First-principles data

## m-hafnia, O-site Br, charge 0, spin 1/2, on the O site with 3 Hf at a mean 2.08 Å, about C1 symmetry, nucleus: Hf with 7 O at 2.05 to 2.24 Å, 3.47 Å from the atom with the most spin
DD-PBE0 on HSE06 geometries results
atomic spin population (Voronoi partitioning): 0.011 electrons